DFT results

## TbSnO3Cl (No. 12)
PBEsol results
PBEsol E_g of the non-f bands at the Hubbard-I valence: 3.4 eV